DFT results

Q: What does r²SCAN give for PtGe on GaN(10-10)?
A: The interface energy is 1.47 J/m².

Q: What does r²SCAN give for a ZrRu/GaP (100) stack?
A: The interface energy is 0.33 J/m².

Task: estimate the r²SCAN result for a Zr$_2$Pd/c-BN (110) stack.
Answer: interface energy 2.21 J/m²

Q: What does r²SCAN give for a Ni$_2$Ga$_3$/Si (110) stack?
A: The interface energy is 0.99 J/m².

Task: estimate the r²SCAN result for a TiSi/Si (111) stack, with Sr segregated at the interface.
Answer: interface energy 1.22 J/m²

Q: What does r²SCAN give for TaNi3 on AlN(10-10)?
A: The interface energy is 2.04 J/m².

Q: What does r²SCAN give for a PdGe/CdS (000$\bar{1}$) stack?
A: The interface energy is 0.97 J/m².

Task: estimate the r²SCAN result for a Zn/SiGe (100) stack.
Answer: interface energy 0.82 J/m²

Task: estimate the r²SCAN result for a Ta$_2$C/c-BN (001) stack.
Answer: interface energy 3.62 J/m²

Task: estimate the r²SCAN result for a CuSe$_2$/GaN (000$\bar{1}$) stack.
Answer: interface energy 1.11 J/m²

Q: What does r²SCAN give for a MoSi$_2$/GaSb (100) stack?
A: The interface energy is 2.00 J/m².

Task: estimate the r²SCAN result for an YSb/SiGe (100) stack.
Answer: interface energy 0.92 J/m²

Task: estimate the r²SCAN result for a Ti$_3$Ir/GaP (100) stack.
Answer: interface energy 0.00 J/m²

Q: What does r²SCAN give for a ZrVSi/6H-SiC (000$\bar{1}$) stack?
A: The interface energy is 1.78 J/m².

Q: What does r²SCAN give for a Ni$_4$B$_3$/AlN (10$\bar{1}$0) stack?
A: The interface energy is 2.13 J/m².

Q: What does r²SCAN give for a La$_3$Sn$_7$/BAs (001) stack?
A: The interface energy is -0.12 J/m².

Task: estimate the r²SCAN result for ZrSi2 on AlGaAs2(110).
Answer: interface energy 0.82 J/m²

Q: What does r²SCAN give for TiC on 3C-SiC(001)?
A: The interface energy is 1.71 J/m².

Q: What does r²SCAN give for ScCo on AlP(001)?
A: The interface energy is 0.31 J/m².

Task: estimate the r²SCAN result for a TiPt$_8$/AlGaN$_2$ (0001) stack.
Answer: interface energy 0.70 J/m²

Task: estimate the r²SCAN result for a NiSi/InP (100) stack.
Answer: interface energy 1.12 J/m²

Task: estimate the r²SCAN result for a Be/SiGe (100) stack.
Answer: interface energy 1.61 J/m²

Q: What does r²SCAN give for ScCu2Ga on Si(111)?
A: The interface energy is 0.07 J/m².

Task: estimate the r²SCAN result for a Sc/Ga$_2$AsSb (001) stack.
Answer: interface energy -3.53 J/m²